DFT results

compound & symmetry & system & theory & result \\
\hline
Na3 Nb1 O4 & C2/m, no. 12 & calculated at 300 K & r2SCAN & lattice thermal conductivity (a) 2.1 W/(m K); lattice thermal conductivity (b) 1.8 W/(m K); lattice thermal conductivity (c) 2.1 W/(m K) \\
YS2 & P21/c & at 300 K & r2SCAN & lattice thermal conductivity (a) 2.7 W/(m K); lattice thermal conductivity (b) 3.1 W/(m K); lattice thermal conductivity (c) 2.8 W/(m K) \\
Li1 O2 V1 & C2/m, no. 12 & calculated at 600 K & r2SCAN+U & lattice thermal conductivity 5.1 W/(m K); isotopically pure lattice thermal conductivity 5.2 W/(m K); lattice thermal conductivity in 100 nm grains 4.6 W/(m K); lattice thermal diffusivity 1.2 mm²/s; isochoric heat capacity 4.30 MJ/(m³ K); heat capacity weighted anharmonic linewidth percent of frequency 6.2 \\
WSeS & P-3m1 & at 600 K & r2SCAN+rVV10 & lattice thermal conductivity 35 W/(m K); isotopically pure lattice thermal conductivity 38 W/(m K); lattice thermal conductivity in 100 nm grains 16 W/(m K); lattice thermal diffusivity 17 mm²/s; isochoric heat capacity 2.08 MJ/(m³ K); heat capacity weighted anharmonic linewidth percent of frequency 0.40 \\